DFT results

| crystal | space group | case | functional | result |
|---|---|---|---|---|
| MgHf3 | P4/nmm | no spin | r²SCAN | D_calc 10.45 g/cc; E_coh per atom 5.15 eV atom⁻¹; total DOS at the Fermi energy 0.917 per eV per atom |
| Ca2V3O8 | C2/m, no. 12 | - | r²SCAN+U | D_calc 3.83 g/cc; decomposition energy ΔEd (compound minus competing phases) 23 meV atom⁻¹ |